First-principles data

* Sn2SbTe2 [I4/mmm, tetragonal]: r2SCAN E_f -0.17 eV per atom
* AlGaF4 [P4/mmm, tetragonal]: r2SCAN+rVV10 E_f -3.08 eV per atom
* Pt2BaB2 [I4/mmm, tetragonal]: r2SCAN E_f -0.43 eV per atom
* Rb4Hf3Se14 [C2/c]: r2SCAN+rVV10 E_f -1.15 eV per atom
* TlCs3Cl4 [Fmm2, orthorhombic]: r2SCAN E_f -1.97 eV per atom
* SnBa [Pm-3m, cubic]: r2SCAN E_f -0.62 eV per atom
* AlAg2BS4 [I-4, tetragonal]: PBEsol E_f -0.52 eV per atom
* SnTl2F6 [Fm-3m, cubic]: r2SCAN E_f -2.43 eV per atom